{"compound": "TiCoPd3Si10", "space_group": "R3m, no. 160", "method": "AM05", "remark": "doubtful: it includes the strain energy of another functional's geometry", "heat of formation [eV/atom]": -0.35}
{"compound": "rock-salt PbSe", "space_group": "Fm-3m", "method": "PET-OMAD-S (machine-learned potential)", "heat of formation [eV/atom]": -0.53, "observed": "formation enthalpy -102.93 kJ/mol"}
{"compound": "In6GaAlN8", "space_group": "P3m1, no. 156", "method": "DFT-PBE", "remark": "doubtful: it includes the strain energy of another functional's geometry", "heat of formation [eV/atom]": -0.11}
{"compound": "Nb2MoRu3Si3", "space_group": "Amm2, no. 38", "method": "BLYP", "heat of formation [eV/atom]": -0.38}
{"compound": "ReSnTe4", "space_group": "P3m1, no. 156", "method": "r2SCAN+rVV10", "remark": "doubtful: it includes the strain energy of another functional's geometry", "heat of formation [eV/atom]": 0.13}
{"compound": "Li2NaBi", "space_group": "Fm-3m", "method": "RPBE", "heat of formation [eV/atom]": -0.48}
{"compound": "InAl2AsSb2", "space_group": "P3m1, no. 156", "method": "MS2", "heat of formation [eV/atom]": -0.21}
{"compound": "Sc4GaN5", "space_group": "C2/m", "method": "PET-OMat-S (machine-learned potential)", "heat of formation [eV/atom]": -1.56}
{"compound": "TiPd6Ge3Si3", "space_group": "P3m1, no. 156", "method": "DFT-PBE", "remark": "not the ground state", "heat of formation [eV/atom]": -0.34}
{"compound": "NbMoSi4", "space_group": "Cmme, no. 67", "method": "DFT-PBE", "heat of formation [eV/atom]": -0.47}
{"compound": "WAl2B2", "space_group": "Imm2, no. 44", "method": "PET-OMat-S (machine-learned potential)", "heat of formation [eV/atom]": 0.14}
{"compound": "Heusler MnNi2Ge", "space_group": "Fm-3m, no. 225", "method": "PET-OMat-S (machine-learned potential)", "heat of formation [eV/atom]": -0.24}
{"compound": "In2TeSe", "space_group": "R3m, no. 160", "method": "DFT (LDA)", "heat of formation [eV/atom]": -0.39}
{"compound": "Sr3MgPtO6", "space_group": "R-3c, no. 167", "method": "DFT-PBEsol", "remark": "doubtful: it includes the strain energy of another functional's geometry", "heat of formation [eV/atom]": -2.33}
{"compound": "Pt5Ni3Ge2Si6", "space_group": "Pm", "method": "DFT-r2SCAN", "remark": "doubtful: it includes the strain energy of another functional's geometry", "heat of formation [eV/atom]": -0.53}
{"compound": "CrTiHfN3", "space_group": "P3m1", "method": "DFT (LDA)", "remark": "doubtful: it includes the strain energy of another functional's geometry", "heat of formation [eV/atom]": -1.90}